DFT results

HfWSe4 (P2/m), +2.25% biaxial (001) strain at constant perpendicular cell length | HSE06 hybrid DFT | calculated band-gap energy: 0.00 eV
zinc selenide (ZnSe) (P63/mmc) | MS2 | calculated band-gap energy: 0.00 eV; vs lab value: ZnSe (F-43m): band gap = 2.58 eV (298 K)
SnZr3Se6Te2 (P3m1), at 4.5 gigapascals | vdW-DF-cx | calculated band-gap energy: 0.00 eV
CaPb2O5 (C2/c) | WC | calculated band-gap energy: 0.52 eV
carbon disulfide (CS2) (R-3m) | GLLB-SC | calculated band-gap energy: 4.96 eV
PbCdSe2 (C2/m) | r2SCAN meta-GGA | calculated band-gap energy: 0.43 eV
cyclohexasulfur (sulfur), +2.25% biaxial (0001) strain at constant perpendicular cell length | MGGAC | calculated band-gap energy: 3.11 eV; vs lab value: unstrained S (Fddd): band gap = 2.6 eV (300 K)
C9H11NO3 (P1), at 2 gigapascals | HSE06+D3(BJ) (remark: doubtful: the cell isn't fully relaxed) | calculated band-gap energy: 4.51 eV
C18H4Cl4As4S4 (P-1), at 1 gigapascals | RS-DDH | calculated band-gap energy: 1.91 eV
ordered W0.5Mo0.5Se0.25Te1.75 (P3m1), +2% [1-100] uniaxial strain, lateral dimensions fixed | r2SCANh | calculated band-gap energy: 0.76 eV
HfZr3Ti3Al (P3m1) | DFT (PBEsol) | calculated band-gap energy: 0.00 eV
Ga4Al2PSb5 (P3m1), under uniaxial strain of +0.75% in the [1-100] direction | HSE06 hybrid DFT | calculated band-gap energy: 0.40 eV
CrIBr2 (C2), ferromagnetic | rVV10 | calculated band-gap energy: 1.12 eV
MgCePd2P2 (P-3m1), fixed MgCeNi2P2 cell | HSE06 hybrid DFT | calculated band-gap energy: 0.39 eV
ErSeBr (Pmmn), on the lattice of ErSeI | HSE06+D3(BJ) | calculated band-gap energy: 3.01 eV
CdGeTeO6 (P312) | DFT-LDA | calculated band-gap energy: 1.92 eV
TiTaCo3Ag (R3m) | r2SCAN meta-GGA | calculated band-gap energy: 0.00 eV
C6H28N6S6Ge2 (P-1) | DD-r2SCANH | calculated band-gap energy: 5.03 eV
BaAg2SiO3Se (Cmm2), +2% biaxial (100) strain at constant perpendicular cell length | HSE06 hybrid DFT | calculated band-gap energy: 1.19 eV
Au2AgCu2In (P-6m2) | MS2 | calculated band-gap energy: 0.00 eV
ordered In0.2Al0.8As0.2Sb0.8 (Imm2), fixed GaAl4AsSb4 cell | HSE06 hybrid DFT | calculated band-gap energy: 1.74 eV
InGaSSe2 (P3m1), fixed InSbSSe2 cell | HSE06 hybrid DFT | calculated band-gap energy: 0.69 eV
NbF4 (I4/mmm) | HISS+SOC | calculated band-gap energy: 0.00 eV
Ta2CrPd9 (P4/mmm) | DFT (PBEsol) | calculated band-gap energy: 0.00 eV
Pb3CdS4 (P-43m) | r2SCAN meta-GGA | calculated band-gap energy: 0.90 eV
Rh3AgCu4 (Cm) | HSE06 hybrid DFT | calculated band-gap energy: 0.00 eV
Hf5Cd4Al (P4/mmm), +1.5% biaxial strain in the (001) plane, other dimensions held | HSE06 hybrid DFT | calculated band-gap energy: 0.00 eV
Co4PdCu (P-6) | r2SCAN meta-GGA | calculated band-gap energy: 0.00 eV
CuAl8 (I4/mmm), -1% equibiaxial strain in (001) | r2SCAN meta-GGA | calculated band-gap energy: 0.00 eV
Au2HgSnS2Te2 (Fmm2) | HSE06 hybrid DFT | calculated band-gap energy: 0.23 eV
ordered CsEuP0.5As0.5 (P4mm) | r2SCAN meta-GGA (remark: doubtful: the gap is so narrow that the bands may be crossed or inverted) | calculated band-gap energy: 0.13 eV
LaRu2Zn2C (P4/mmm) | DFT (PBEsol) | calculated band-gap energy: 0.00 eV